First-principles data

| crystal | symmetry | method | result |
|---|---|---|---|
| Ba₆IrAu₂ | Pnnm | r²SCAN | states at Fermi level with spin-orbit coupling 0.57 per eV per atom |
| TaNb3In2C2 | P3m1 | r²SCAN | absorption of a small sphere in water (400 to 700 nm) 10 μm²/μm³; absorption of a small sphere in water (700 to 1350 nm) 6.1 μm²/μm³ |
| Sc₄CoPt₂Zn | R3̄m | r²SCAN | bulk modulus 122 GPa |
| YCr₂Si₂ | I4/mmm | r²SCAN | bulk modulus 101 GPa |
| CaPd₄Bi₂ | P4₂/mnm | r²SCAN | reflectance (450 nm) 49 %; reflectance (550 nm) 57 %; reflectance (633 nm) 64 %; reflectance (650 nm) 64 % |
| YPd₄Sn | C2/m | r²SCAN | plasma frequency 4.08 eV; rms Fermi velocity 5.38 ×10⁵ m/s; resistivity times mean free path 17.2 ×10⁻¹⁶ Ω m²; lowest plasma frequency 3.71 eV; highest plasma frequency 4.36 eV; resistivity times mean free path along best axis 15.0 ×10⁻¹⁶ Ω m² |
| RhPt₉Sn₂ | P4/mmm | r²SCAN | log moment slope with log volume 2.52; hydrostatic bulk modulus 229 GPa |
| Na₂ZnB₂O₅ | C2/c | r²SCAN | electron mass (at 7° from [101]) 0.45 m_e; electron mass (along b) 0.56 m_e; electron mass (at 19° from [10−1]) 0.59 m_e |